Simulation summary

rhombohedral ordered Hg0.5Zn0.5Se0.5Te0.5 (R3m) (-1% biaxial strain in the (10-10) plane) was studied in SevenNet-l3i5 (machine-learned potential), where its lowest zone-centre optic mode frequency (negative when imaginary) equals 28.21 cm^-1.

Within SevenNet-0 (machine-learned potential), rhombohedral perovskite lanthanum gallate is found to have a lowest zone-centre optic mode frequency (negative when imaginary) of 19.82 cm^-1.

hexagonal ordered W0.25Mo0.75S2 (P-6m2) (-1.6% biaxial strain in the (0001) plane) was studied in GFN1-xTB (tight binding) (remark: doubtful: it relaxed to a cell whose proportions differ from the given one's by over 8%), where its lowest zone-centre optic mode frequency (negative when imaginary) equals 15.24 cm^-1.

Within MACE-MPA-0 (machine-learned potential), cubic MgLu2Al (Fm-3m) is found to have a lowest zone-centre optic mode frequency (negative when imaginary) of 75.91 cm^-1.

A freestanding sheet of WSe2 (tungsten diselenide) (+1% biaxial strain in its plane) was studied in Stillinger-Weber (force field), where its lowest zone-centre optic mode frequency (negative when imaginary) equals 173.8 cm^-1.

Within DFT-r2SCAN, a freestanding sheet of CaH2O2 is found to have a lowest zone-centre optic mode frequency (negative when imaginary) of 248.9 cm^-1.

When Zr0.5Ti0.5O2 (Pbcn) is measured, the refractive index is 2.2 (film, at 500 nm). tetragonal ordered Zr0.5Ti0.5O2 (I-4m2) was studied in DFT-PBE, where its lowest zone-centre optic mode frequency (negative when imaginary) equals -168.5 cm^-1, its mean high-frequency relative permittivity equals 5.591, its zero-frequency electronic refractive index (directional average) equals 2.365 and its birefringence (ne − no) equals -0.154.

hexagonal LiBaP (P-62m) was studied in DFT-PBEsol, where its lowest zone-centre optic mode frequency (negative when imaginary) equals 74.18 cm^-1.

BaIn2Si2 (P4mm) was studied in DFT-PBEsol, where its lowest zone-centre optic mode frequency (negative when imaginary) equals 53.05 cm^-1.

Within DFT-PBE, Mg2CdZnSe4 (P4mm) is found to have a lowest zone-centre optic mode frequency (negative when imaginary) of -70.36 cm^-1.

cubic CsLiWO4 (cesium lithium tungstate) (F-43m) was studied in DFT-r2SCAN, where its lowest zone-centre optic mode frequency (negative when imaginary) equals -73.35 cm^-1.

rhombohedral InGaNAs (R3m) was studied in SevenNet-l3i5 (machine-learned potential), where its lowest zone-centre optic mode frequency (negative when imaginary) equals 66.52 cm^-1.

tetragonal MgCuZn2O4 (P-42m) was studied in SevenNet-0 (machine-learned potential), where its lowest zone-centre optic mode frequency (negative when imaginary) equals 91.03 cm^-1.

rhombohedral LaAlH6 (R-3m) (+1% biaxial strain in the (0001) plane, other dimensions held) was studied in DFT-PBEsol, where its lowest zone-centre optic mode frequency (negative when imaginary) equals -196.9 cm^-1.

Within PET-MAD-S 1.6+D3(BJ) (machine-learned potential), trigonal ordered AlSe0.5S0.5 (P3m1) is found to have a lowest zone-centre optic mode frequency (negative when imaginary) of 22.20 cm^-1.

tetragonal ordered AgAl0.5Ga0.5S2 (I-4) was studied in PET-OMAD-S+D3(BJ) (machine-learned potential), where its lowest zone-centre optic mode frequency (negative when imaginary) equals 26.97 cm^-1.